First-principles data

[r2SCAN+U] ilmenite-type CuVO3 [R-3]: formation energy = -1.80 eV atom⁻¹
[HSE06] Cs2PdS [Cmcm]: V/N = 31.9 Å³ per atom